First-principles data

Q: What does B2GP-PLYP-D3(BJ)//ωB97X-D3(BJ) give for gaseous C3H8 (name: propane)?
A: The vertical ionization potential is 11.86 eV and the adiabatic ionization potential is 10.71 eV.

Q: What does PBE0-D3(BJ)/SMD//B3LYP-D4 with no outer waters give for the aqueous conversion of [Sr(C2H4NO2)(H2O)7]⁺ (dodecahedral, singlet, ligand bound by 1 carboxyl O) to [Sr(C2H4NO2)(H2O)5]⁺ (pentagonal bipyramidal, singlet, ligand bound by 1 amine N and 1 carboxyl O) (balanced by liquid water; ligand, in any protonation state: glycinate) (remark: not checked against measurements)?
A: The standard Gibbs free energy change at 25 °C is 3.7 kJ/mol.